amorphous SiBCN with 8 at.% H (Si28B24N54C8H10 model), reaction B-C + HF → B-F + H-C of one molecule with one B-C bond, at one 1.78 Å bond picked as typical, with the attacked B bonded to 3 N and 1 C, and the leaving C to 3 B and 1 Si at angles of 81°, 94° and 122° to the bond, in the product
functional: r²SCAN+rVV10
remark: the glass is a bond-switching model; the molecule splits at another bond first
distance between the attacked B and the leaving C: 2.86 Å
distance of the molecule's fluorine atom from the attacked boron atom: 1.44 Å
distance d(F–H) between the molecule's F and the H being transferred: 3.40 Å
distance between the leaving C and the transferred H: 1.08 Å